DFT results

When one N2 molecule in amorphous SiBCN containing 8 atomic percent hydrogen (modeled as Si₂₈B₂₄N₅₄C₈H₁₀) is calculated with r2SCAN on r2SCAN+rVV10 geometries (remark: not checked against measurements; the glass is a bond-switching model; for the intact gas, which may also react with the glass; in some cells what the saddle joins is unconfirmed, or the top is approximate, as no saddle converged, or counted from a lower form of the glass), the permeation energy barrier ΔE_perm (top of the easiest pathway through the glass, with the free gas as zero), median value for 5 cells is 1.57 eV.

When one N2 molecule in H-free amorphous silicon oxycarbide with 9 at.% C (Si₄₂C₁₀O₆₄ model) (bottleneck of one cell, ring = 6 Si + 1 C + 5 O, d(bottleneck center–nearest atom) = 1.73 Å in the unperturbed host, guest–host d_min = 2.29 Å for N···O) is calculated with r2SCAN on r2SCAN+rVV10 geometries (remark: not checked against measurements; the glass is a bond-switching model; for the intact gas, which may also react with the glass), the permeation barrier (highest point on the lowest-barrier path through the glass, relative to the free gas) is 3.12 eV and the diffusion barrier (highest point on the lowest-barrier path through the glass, relative to the lowest-energy site) is 3.21 eV.

We ran rev-vdW-DF2 on r2SCAN+rVV10 geometries on one NO molecule in amorphous organosilicate dielectric (SiCOH) with a CH₂ bridge fraction of 0.25 (model composition Si₃₂C₁₆O₄₈H₃₂) (at the bottleneck of a single glass model, ring made of 8 Si, 2 C and 6 O, centered 1.35 Å from the nearest atom of the undeformed glass, closest gas–glass pair O–H at 2.33 Å) (remark: not checked against measurements; the glass is a bond-switching model; the search can miss sites where the gas takes an electron or reacts) and found that its permeation barrier (highest point on the lowest-barrier path through the glass, relative to the free gas) is 0.47 eV.

When one H2 molecule in amorphous SiO₂ network (diffusion bottleneck of a single cell, in an Si6O6 ring, centered 2.3 Å from the closest atom of the guest-free glass, closest contact d(H–O) = 2.42 Å) is calculated with r2SCAN on r2SCAN+rVV10 geometries (remark: not checked against measurements; a learned potential made the glass), the permeation barrier (highest point on the lowest-barrier path through the glass, relative to the free gas) is 0.34 eV and the diffusion barrier (highest point on the lowest-barrier path through the glass, relative to the lowest-energy site) is 0.38 eV.

We ran PBE0-D3(BJ) on r2SCAN+rVV10 geometries on one He atom in OSG network (SiCOH) of composition Si₂₇C₁₈O₄₅H₅₄ with 1.5 silicon atoms per CH3 group (single-cell bottleneck, center-to-nearest-atom distance 1.88 Å in the pristine glass, closest approach 2.03 Å between He and H) (remark: not checked against measurements; the glass is a bond-switching model) and found that its permeation barrier (highest point on the lowest-barrier path through the glass, relative to the free gas) is 0.16 eV and its diffusion barrier (highest point on the lowest-barrier path through the glass, relative to the lowest-energy site) is 0.19 eV.

When one HCl molecule in borophosphosilicate glass (Si₂₈B₆P₄O₇₅, B:P:Si = 3:2:14) (bottleneck of one cell, ring = 7 Si + 2 B + 9 O, d(bottleneck center–nearest atom) = 2.1 Å in the unperturbed host, guest–host d_min = 1.95 Å for H···O) is calculated with r2SCAN on r2SCAN+rVV10 geometries (remark: not checked against measurements; the glass is a bond-switching model; for the intact gas, which may also react with the glass; the top is approximate, as no saddle converged), the permeation barrier (highest point on the lowest-barrier path through the glass, relative to the free gas) is 0.82 eV and the diffusion barrier (highest point on the lowest-barrier path through the glass, relative to the lowest-energy site) is 1.15 eV.

When one He atom in hydrogenated amorphous SiCN with 39 atomic percent hydrogen (simulated as Si₃₆N₂₂C₂₈H₅₄) (single-cell bottleneck, center-to-nearest-atom distance 2.11 Å in the pristine glass, closest approach 2.24 Å between He and H) is calculated with rev-vdW-DF2 on r2SCAN+rVV10 geometries (remark: not checked against measurements; the glass is a bond-switching model), the permeation barrier (highest point on the lowest-barrier path through the glass, relative to the free gas) is 0.05 eV and the diffusion barrier (highest point on the lowest-barrier path through the glass, relative to the lowest-energy site) is 0.10 eV.

When one CO2 molecule in amorphous Si₄O₅N₂ network (bottleneck of one cell, ring = 8 Si + 3 N + 5 O, d(bottleneck center–nearest atom) = 1.88 Å in the unperturbed host, guest–host d_min = 2.39 Å for C···O) is calculated with rev-vdW-DF2 on r2SCAN+rVV10 geometries (remark: not checked against measurements; a learned potential made the glass; for the intact gas, which may also react with the glass), the permeation barrier (highest point on the lowest-barrier path through the glass, relative to the free gas) is 1.20 eV and the diffusion barrier (highest point on the lowest-barrier path through the glass, relative to the lowest-energy site) is 1.38 eV.

We ran rev-vdW-DF2 on r2SCAN+rVV10 geometries on one He atom in organosilicate glass (SiCOH) with one methyl group to three Si (modelled as Si30C10O55H30) (at one cell's bottleneck, in a ring of 11 Si and 11 O atoms, centred 1.78 Å from the nearest atom of the undisturbed glass, closest contact He to H 2.09 Å) (remark: not checked against measurements; the glass is a bond-switching model) and found that its permeation barrier (highest point on the lowest-barrier path through the glass, relative to the free gas) is 0.24 eV and its diffusion barrier (highest point on the lowest-barrier path through the glass, relative to the lowest-energy site) is 0.29 eV.

When one Ne atom in amorphous Al₂O₃ network (diffusion bottleneck of a single cell, in an Al5O5 ring, centered 1.81 Å from the closest atom of the guest-free glass, closest contact d(Ne–O) = 2.13 Å) is calculated with r2SCAN on r2SCAN+rVV10 geometries (remark: not checked against measurements; a learned potential made the glass; bonds of the glass change), the permeation barrier (highest point on the lowest-barrier path through the glass, relative to the free gas) is 2.81 eV and the diffusion barrier (highest point on the lowest-barrier path through the glass, relative to the lowest-energy site) is 2.29 eV.

When one He atom in amorphous Si₃N₄ network (diffusion bottleneck of a single cell, in an Si4N4 ring, centered 1.75 Å from the closest atom of the guest-free glass, closest contact d(He–N) = 1.98 Å) is calculated with PBE0-D3(BJ) on r2SCAN+rVV10 geometries (remark: not checked against measurements; a learned potential made the glass), the permeation barrier (highest point on the lowest-barrier path through the glass, relative to the free gas) is 2.12 eV and the diffusion barrier (highest point on the lowest-barrier path through the glass, relative to the lowest-energy site) is 2.05 eV.

When one Xe atom in a-SiO₂ (1 OH per 6 Si, Si₃₆O₇₅H₆ supercell) (single-cell bottleneck, center-to-nearest-atom distance 1.1 Å in the pristine glass, closest approach 2.69 Å between Xe and H) is calculated with PBE0-D3(BJ) on r2SCAN+rVV10 geometries (remark: not checked against measurements; the glass is a bond-switching model), the permeation barrier (highest point on the lowest-barrier path through the glass, relative to the free gas) is 1.37 eV and the diffusion barrier (highest point on the lowest-barrier path through the glass, relative to the lowest-energy site) is 1.46 eV.

We ran r2SCAN on r2SCAN+rVV10 geometries on one Xe atom in carbon-doped oxide (SiCOH) with one CH3 per Si (amorphous Si₂₂C₂₂O₃₃H₆₆ model) (single-cell bottleneck, center-to-nearest-atom distance 1.92 Å in the pristine glass, closest approach 2.77 Å between Xe and H) (remark: not checked against measurements; the glass is a bond-switching model) and found that its permeation barrier (highest point on the lowest-barrier path through the glass, relative to the free gas) is 1.32 eV and its diffusion barrier (highest point on the lowest-barrier path through the glass, relative to the lowest-energy site) is 1.13 eV.

We ran r2SCAN+rVV10 on one H2 molecule in Si₃₀B₈O₇₂ model of borosilicate glass with four B for every 15 Si (diffusion bottleneck of a single cell, in an Si7O7 ring, centered 2.06 Å from the closest atom of the guest-free glass, closest contact d(H–O) = 2.16 Å) (remark: not checked against measurements; the glass is a bond-switching model) and found that its permeation barrier (highest point on the lowest-barrier path through the glass, relative to the free gas) is 0.33 eV, its diffusion barrier (highest point on the lowest-barrier path through the glass, relative to the lowest-energy site) is 0.46 eV and its ΔZPE (permeation barrier) is 0.11 eV.

When one Xe atom in fluorosilicate glass (SiOF) with 7% F (modelled as Si36F8O68) is calculated with r2SCAN on r2SCAN+rVV10 geometries (remark: not checked against measurements; the glass is a bond-switching model), the permeation energy barrier ΔE_perm (top of the easiest pathway through the glass, with the free gas as zero), median value for 5 cells is 1.82 eV and the median diffusion barrier over 5 cells (highest point on the lowest-barrier path through the glass, relative to the lowest-energy site) is 1.70 eV.

We ran PBE0-D3(BJ) on r2SCAN+rVV10 geometries on one H2 molecule in hydrogenated amorphous silicon carbide (SiC:H) with 42% H (modelled as Si40C44H60) (at one cell's bottleneck, centred 1.23 Å from the nearest atom of the undisturbed glass, closest contact H to H 1.76 Å) (remark: not checked against measurements; the glass is a bond-switching model) and found that its permeation barrier (highest point on the lowest-barrier path through the glass, relative to the free gas) is 0.27 eV and its diffusion barrier (highest point on the lowest-barrier path through the glass, relative to the lowest-energy site) is 0.41 eV.

When one NO molecule in hydrogenated amorphous silicon (a-Si:H) containing 10% hydrogen (H₁₂Si₁₀₈ supercell) is calculated with rev-vdW-DF2 on r2SCAN+rVV10 geometries (remark: not checked against measurements; a learned potential made the glass; the search can miss sites where the gas takes an electron or reacts; for the intact gas, which may also react with the glass; may be too low, as a cell with no path isn't counted; in some cells the gas reacts beyond the saddle), the barrier to permeation (highest point of the easiest path through the glass, relative to the free gas, median from one cell) is 1.10 eV and the barrier to diffusion (highest point of the easiest path through the glass, relative to the lowest site, median from one cell) is 1.26 eV.

We ran rev-vdW-DF2 on r2SCAN+rVV10 geometries on one Ar atom in amorphous TiO₂ network (diffusion bottleneck of a single cell, in an Ti5O5 ring, centered 1.62 Å from the closest atom of the guest-free glass, closest contact d(Ar–O) = 2.44 Å) (remark: not checked against measurements; a learned potential made the glass; bonds of the glass change) and found that its permeation barrier (highest point on the lowest-barrier path through the glass, relative to the free gas) is 3.67 eV and its diffusion barrier (highest point on the lowest-barrier path through the glass, relative to the lowest-energy site) is 3.15 eV.

When one He atom in amorphous Zr₂Al₂O₇ network (bottleneck of one cell, ring = 2 Al + 2 Zr + 4 O, d(bottleneck center–nearest atom) = 1.61 Å in the unperturbed host, guest–host d_min = 2.04 Å for He···O) is calculated with PBE0-D3(BJ) on r2SCAN+rVV10 geometries (remark: not checked against measurements; a learned potential made the glass; bonds of the glass change), the permeation barrier (highest point on the lowest-barrier path through the glass, relative to the free gas) is 2.03 eV and the diffusion barrier (highest point on the lowest-barrier path through the glass, relative to the lowest-energy site) is 1.93 eV.

We ran PBE0-D3(BJ) on r2SCAN+rVV10 geometries on one Ar atom in phosphosilicate glass with one P to eight Si (modelled as Si32P4O74) (at one cell's bottleneck, in a ring of 9 Si, 1 P and 10 O atoms, centred 2.23 Å from the nearest atom of the undisturbed glass, closest contact Ar to O 2.70 Å) (remark: not checked against measurements; the glass is a bond-switching model) and found that its permeation barrier (highest point on the lowest-barrier path through the glass, relative to the free gas) is 1.08 eV and its diffusion barrier (highest point on the lowest-barrier path through the glass, relative to the lowest-energy site) is 1.11 eV.

We ran r2SCAN on r2SCAN+rVV10 geometries on one NH3 molecule in hydrogen-containing amorphous carbon (36 at.% H, cell formula C₉₆H₅₄) (bottleneck of one cell, d(center–nearest atom) = 1.77 Å in the unperturbed host, guest–host d_min = 1.65 Å for H···H) (remark: not checked against measurements; the glass is a bond-switching model; for the intact gas, which may also react with the glass) and found that its permeation barrier (highest point on the lowest-barrier path through the glass, relative to the free gas) is 1.40 eV and its diffusion barrier (highest point on the lowest-barrier path through the glass, relative to the lowest-energy site) is 1.65 eV.

We ran r2SCAN on r2SCAN+rVV10 geometries on one H2 molecule in amorphous Al₃O₃N network (bottleneck of one cell, ring = 4 Al + 1 N + 3 O, d(bottleneck center–nearest atom) = 0.94 Å in the unperturbed host, guest–host d_min = 1.60 Å for H···O) (remark: not checked against measurements; a learned potential made the glass; bonds of the glass change; for the intact gas, which may also react with the glass) and found that its permeation barrier (highest point on the lowest-barrier path through the glass, relative to the free gas) is 2.51 eV and its diffusion barrier (highest point on the lowest-barrier path through the glass, relative to the lowest-energy site) is 2.04 eV.

We ran r2SCAN+rVV10 on one N2 molecule in amorphous HfO₂ network (remark: not checked against measurements; a learned potential made the glass; for the intact gas, which may also react with the glass; in some cells the gas reacts beyond the saddle, or a lower path may be missing, or the gas is partly an ion, which semilocal DFT favours, or the gas only turns or shifts at the saddle) and found that its permeation energy barrier ΔE_perm (top of the easiest pathway through the glass, with the free gas as zero), median value for 5 cells is 4.73 eV, its zero-point-corrected permeation barrier (maximum along the most favorable pathway through the glass, referenced to the isolated gas-phase species, median of 5 simulation cells) is 4.81 eV, its median diffusion barrier over 5 cells (highest point on the lowest-barrier path through the glass, relative to the lowest-energy site) is 3.53 eV and its zero-point-corrected migration barrier (maximum along the most favorable pathway through the glass, referenced to the deepest site, median of 5 simulation cells) is 3.54 eV.

We ran PBE0-D3(BJ) on r2SCAN+rVV10 geometries on one H2 molecule in hydrogenated amorphous SiCN with 21 atomic percent hydrogen (simulated as Si₄₆N₃₂C₂₆H₂₈) (site: one cell's bottleneck, ring: 9 Si, 4 C, 5 N, center to nearest atom of undisturbed glass: 1.55 Å, shortest contact: H–H 1.71 Å) (remark: not checked against measurements; the glass is a bond-switching model; for the intact gas, which may also react with the glass) and found that its permeation barrier (highest point on the lowest-barrier path through the glass, relative to the free gas) is 0.71 eV and its diffusion barrier (highest point on the lowest-barrier path through the glass, relative to the lowest-energy site) is 0.88 eV.

We ran r2SCAN+rVV10 on one He atom in amorphous Ta₂O₅ network (diffusion bottleneck of a single cell, in an Ta6O6 ring, centered 1.83 Å from the closest atom of the guest-free glass, closest contact d(He–O) = 2.04 Å) (remark: not checked against measurements; a learned potential made the glass) and found that its permeation barrier (highest point on the lowest-barrier path through the glass, relative to the free gas) is 0.98 eV, its diffusion barrier (highest point on the lowest-barrier path through the glass, relative to the lowest-energy site) is 1.04 eV and its ΔZPE (permeation barrier) is 0.08 eV.

We ran r2SCAN+rVV10 on one Ar atom in amorphous sp²-bonded BN (at one cell's bottleneck, in a ring of 6 B and 6 N atoms, centred 1.79 Å from the nearest atom of the undisturbed glass, closest contact Ar to B 2.42 Å) (remark: not checked against measurements; the glass is a bond-switching model) and found that its permeation barrier (highest point on the lowest-barrier path through the glass, relative to the free gas) is 4.38 eV, its diffusion barrier (highest point on the lowest-barrier path through the glass, relative to the lowest-energy site) is 4.74 eV and its ΔZPE (permeation barrier) is 0.04 eV.

We ran r2SCAN+rVV10 on one N2 molecule in amorphous SiOCN containing 11 atomic percent hydrogen (modeled as Si₄₀O₄₀N₁₈C₁₀H₁₄) (at one cell's bottleneck, in a ring of 11 Si, 2 C, 2 N and 7 O atoms, centred 2.24 Å from the nearest atom of the undisturbed glass, closest contact N to H 2.41 Å) (remark: not checked against measurements; the glass is a bond-switching model; for the intact gas, which may also react with the glass) and found that its permeation barrier (highest point on the lowest-barrier path through the glass, relative to the free gas) is 0.16 eV, its diffusion barrier (highest point on the lowest-barrier path through the glass, relative to the lowest-energy site) is 0.47 eV and its ΔZPE (permeation barrier) is 0.04 eV.

When one H2O molecule in amorphous HfAl₂O₅ network is calculated with PBE0-D3(BJ) on r2SCAN+rVV10 geometries (remark: not checked against measurements; a learned potential made the glass; for the intact gas, which may also react with the glass; may be too low, as a cell with no path isn't counted; in some cells the gas reacts beyond the saddle), the permeation energy barrier ΔE_perm (top of the easiest pathway through the glass, with the free gas as zero), median value for 2 cells is 1.68 eV.

When one CH4 molecule in hydrogenated amorphous silicon nitride (a-SiN:H, 20 at.% H, Si₄₄N₆₂H₂₆ supercell) (diffusion bottleneck in a single cell, Si6N6 ring, centred 1.77 Å from the closest atom of the pristine glass, closest contact H···H at 1.62 Å) is calculated with r2SCAN+rVV10 (remark: not checked against measurements; the glass is a bond-switching model), the permeation barrier (highest point on the lowest-barrier path through the glass, relative to the free gas) is 3.77 eV, the diffusion barrier (highest point on the lowest-barrier path through the glass, relative to the lowest-energy site) is 3.38 eV and the ΔZPE (permeation barrier) is 0.19 eV.

When one Ne atom in amorphous HfSiO₄ network (bottleneck of one cell, ring = 2 Hf + 3 Si + 5 O, d(bottleneck center–nearest atom) = 2.26 Å in the unperturbed host, guest–host d_min = 2.47 Å for Ne···O) is calculated with PBE0-D3(BJ) on r2SCAN+rVV10 geometries (remark: not checked against measurements; a learned potential made the glass; the top is approximate, as no saddle converged), the permeation barrier (highest point on the lowest-barrier path through the glass, relative to the free gas) is 0.56 eV and the diffusion barrier (highest point on the lowest-barrier path through the glass, relative to the lowest-energy site) is 0.67 eV.

When one triplet O2 molecule in amorphous Al₂SiO₅ network (passing through a ring of 3 Al, 4 Si and 7 O at one cell's bottleneck, centered 1.56 Å from the nearest atom of the glass before gas insertion, closest approach O to O 2.28 Å) is calculated with PBE0-D3(BJ) on r2SCAN+rVV10 geometries (remark: not checked against measurements; a learned potential made the glass; bonds of the glass change; the search can miss sites where the gas takes an electron or reacts), the permeation barrier (highest point on the lowest-barrier path through the glass, relative to the free gas) is 2.60 eV.

When one Ne atom in amorphous Nb2O5 (at one cell's bottleneck, in a ring of 5 Nb and 5 O atoms, centred 2.13 Å from the nearest atom of the undisturbed glass, closest contact Ne to O 2.33 Å) is calculated with r2SCAN+rVV10 (remark: not checked against measurements; a learned potential made the glass), the permeation barrier (highest point on the lowest-barrier path through the glass, relative to the free gas) is 0.63 eV, the diffusion barrier (highest point on the lowest-barrier path through the glass, relative to the lowest-energy site) is 0.78 eV and the ΔZPE (permeation barrier) is 0.04 eV.